Computed values

## second intermediate in the aqueous cleavage of the Ga-O bond of Ga(OH)2(H2O)-OIn(OH)2(H2O) (a cluster model of an oxide of In, Ga, Zn or Sn, such as IGZO or ITO) by HF with H3O⁺, 3 further explicit waters, etchant at 1 mol/L, its parts already together, a path on which the metal first binds the new group; at this point: with the bond whole and a new group other than water on the metal
B3LYP-D4/C-PCM results
Ga-O distance (bond to the leaving group): 2.268 Å
Ga-F distance (new bond): 1.867 Å
angle between the new bond and the bond to the leaving group: 174 degrees

## second transition state in the aqueous cleavage of the Ga-O bond of Ga(OH)2(H2O)-OZn(OH)(H2O)2 (a cluster model of an oxide of In, Ga, Zn or Sn, such as IGZO or ITO) by H2O2 (keeping its O-O bond), 3 further explicit waters, etchant at 1 mol/L, a path on which the metal first binds the new group; at this point: Ga-O breaks
B3LYP-D4/C-PCM results
Ga-O distance (bond to the leaving group): 2.818 Å
magnitude of the imaginary frequency: 99 cm-1

## gaseous Ga(O2CH)2⁺, singlet, cation of: bis(formato)gallium
ωB97X-D3(BJ) results
Ga-O distance (center to ligand): 1.916 Å
smallest O-Ga-O angle: 69 degrees
largest O-Ga-O angle: 133 degrees

## the second transition state in the aqueous cleavage of the Ga-O bond of Ga(OH)F(H2O)-OGa(OH)2(H2O) (a cluster model of Ga2O3) by HF2⁻, 3 further explicit waters, etchant at 1 mol/L, a path on which the metal first binds the new group; at this point: Ga-F forms
B3LYP-D4/C-PCM results
Ga-O distance (bond to the leaving group): 1.936 Å
magnitude of the imaginary frequency: 107 cm-1
Ga-F distance (forming bond): 2.622 Å
angle between the forming bond and the bond to the leaving group: 66 degrees

## first transition state in the aqueous cleavage of the Ga-O bond of Ga(OH)2(H2O)-OIn(OH)2(H2O) (a cluster model of an oxide of In, Ga, Zn or Sn, such as IGZO or ITO) by H2O2 (keeping its O-O bond), 3 further explicit waters, etchant at 1 mol/L, a path on which the metal first binds the new group; at this point: Ga-O forms and H transfer
B3LYP-D4/C-PCM results
Ga-O distance (bond to the leaving group): 1.955 Å
magnitude of the imaginary frequency: 377 cm-1
Ga-O distance (forming bond): 2.154 Å
angle between the forming bond and the bond to the leaving group: 82 degrees